compound & symmetry & theory & remark & result \\
\hline
cubic IrPd7 & Fm-3m & GFN1-xTB (tight binding) & - & Voigt–Reuss–Hill shear modulus 22.96 GPa; Hill-averaged Young's modulus 65.71 GPa; C11 174.9 GPa; C12 149.7 GPa; C44 34.27 GPa; νH 0.431 \\
cubic ordered ZrRu2Sn0.25Ge0.75 & Pm-3m & PET-OMat-S (machine-learned potential) & - & Voigt–Reuss–Hill shear modulus 97.12 GPa; Hill-averaged Young's modulus 250.6 GPa; C11 347.7 GPa; C12 124.7 GPa; C44 88.55 GPa; νH 0.290 \\
tetragonal Sc2Ag & I4/mmm & MACE-MPA-0 (machine-learned potential) & - & Voigt–Reuss–Hill shear modulus 26.62 GPa; Hill-averaged Young's modulus 68.67 GPa; C11 82.34 GPa; C12 32.48 GPa; C13 47.65 GPa; C33 69.86 GPa \\
RbK4CuAs2 & R-3m & GGA-PBEsol & - & Voigt–Reuss–Hill shear modulus 7.37 GPa; Hill-averaged Young's modulus 19.60 GPa; C11 36.78 GPa; C12 14.76 GPa; C13 6.12 GPa \\
MnFeNi6 & P4/mmm & MACE-MPA-0 (machine-learned potential) & - & Voigt–Reuss–Hill shear modulus 102.1 GPa; Hill-averaged Young's modulus 261.8 GPa; C11 292.8 GPa; C12 151.2 GPa; C13 152.9 GPa; C33 298.8 GPa \\
triclinic SrAg2SiTe3Se & P1 & MACE-MPA-0+D3(BJ) (machine-learned potential) & - & Voigt–Reuss–Hill shear modulus 12.43 GPa; Hill-averaged Young's modulus 33.38 GPa; νH 0.343; isotropic aggregate VP 2.928 km/s; shear sound speed (polycrystalline) 1.433 km/s; θD^el 159.3 K \\
monoclinic Co2PdCu2 & C2/m & EAM (force field) & - & Voigt–Reuss–Hill shear modulus 45.65 GPa; Hill-averaged Young's modulus 123.1 GPa; νH 0.348; isotropic aggregate VP 4.540 km/s; shear sound speed (polycrystalline) 2.191 km/s; θD^el 317.9 K \\
orthorhombic GaAsO4 & C2221 & SevenNet-l3i5+D3(BJ) (machine-learned potential) & - & Voigt–Reuss–Hill shear modulus 18.63 GPa; Hill-averaged Young's modulus 43.21 GPa; νH 0.159; isotropic aggregate VP 3.407 km/s; shear sound speed (polycrystalline) 2.168 km/s; θD^el 290.6 K \\
orthorhombic Cs2TiI3Cl3 & Fmm2 & SevenNet-l3i5+D3(BJ) (machine-learned potential) & - & Voigt–Reuss–Hill shear modulus 4.60 GPa; Hill-averaged Young's modulus 12.23 GPa; νH 0.329; isotropic aggregate VP 2.102 km/s; shear sound speed (polycrystalline) 1.061 km/s; θD^el 107.1 K \\
TiCo2Al & P4/mmm & r²SCAN & doubtful: differences from other cells or methods may come from unequal k-meshes, smearings or other settings & Voigt–Reuss–Hill shear modulus 72.05 GPa; Hill-averaged Young's modulus 192.6 GPa; C11 241.4 GPa; C12 204.5 GPa; C13 137.9 GPa; C33 320.1 GPa \\
rhombohedral ZnBi2Te & R3m & PBEsol+D3 & - & Voigt–Reuss–Hill shear modulus 15.29 GPa; Hill-averaged Young's modulus 40.77 GPa; C11 64.95 GPa; C12 32.22 GPa; C13 28.32 GPa; C33 59.52 GPa \\
tetragonal PbWO4 & - & GGA-PBEsol & - & Voigt–Reuss–Hill shear modulus 25.27 GPa; Hill-averaged Young's modulus 68.12 GPa; C11 115.1 GPa; C12 72.07 GPa; C13 52.72 GPa \\